Computed values

At the transition-state theory on ωB97M-V//r2SCAN+rVV10 level, the reaction O-Si(OMe)3* + H2O → O-Si(OH)(OMe)2* + MeOH (co-reactant's ligand exchange; following O-H* + Si(OMe)4 → O-Si(OMe)3* + MeOH; the grafted Si is bonded to one O of the surface) on amorphous SiO2 with a surface OH concentration of 4.1 per nm² (1.45 nm² surface cell) (remark: r2SCAN+rVV10 missed its lab check on barriers; a higher saddle may lie on the way; one patch of a glass that a learned potential made) shows a log10 of the rate of crossing the barrier in s⁻¹ (from the gas at 1 Torr, per free site, 100 °C) of -8.1, a log10 of the rate of crossing the barrier in s⁻¹ (from the gas at 1 Torr, per free site, 200 °C) of -6.2, a log10 of the rate of crossing the barrier in s⁻¹ (from the gas at 1 Torr, per free site, 300 °C) of -5.0, a log10 of the rate of crossing the barrier in s⁻¹ (from the gas at 1 Torr, per free site, 400 °C) of -4.1, a log10 of the rate constant of crossing the barrier in s⁻¹ (from the adsorbed state, 100 °C) of -3.2 and a log10 of the rate constant of crossing the barrier in s⁻¹ (from the adsorbed state, 200 °C) of -0.2.